ZrO2(-111) (monoclinic, clean surface), N atom (bonded to 2 H and C, and to Zr of the surface; donating an H bond to O) of intact adsorbed aniline, areal coverage of 0.75 per square nanometer | HSE06 ΔSCF on r2SCAN+rVV10 geometries (remark: not checked against measurements) | N 1s core-level shift with respect to N bound to 2 H and C in gaseous aniline 0.07 eV